According to r²SCAN, MgHf2O5 (space group Cmcm) has a cohesion energy calculated with SO coupling of 7.04 eV atom⁻¹.
At the r²SCAN level, RbNaOs₂O₈ (space group C2/m) shows a cohesion energy calculated with SO coupling of 4.67 eV atom⁻¹.